- bare rutile TiO2(110), ordered monolayer of the carboxylic acid C3H6O2 (R-COOH → RCOO* + H*, R = ethyl, H* on a surface anion), 5.23 molecules per nm², 2 per cell: rev-vdW-DF2 (remark: this kind of calculation missed its lab check; sensitive to the slab's thickness; such changes were mostly too negative; not every molecule is bonded to the surface; protons moved, so the layer isn't quite the equation's product) surface-dipole contribution to the work function change on coating (vacuum-level step, no band bending) -2.18 eV
- bare Ag(111), ordered monolayer of the phosphonic acid C6H7O3P (R-PO(OH)2 → RPO3* + H2, R = phenyl), 4.63 molecules per nm², 2 per cell: BEEF-vdW on rev-vdW-DF2 geometries (remark: this kind of calculation missed its lab check; such changes were mostly too negative) ΔΦ 0.51 eV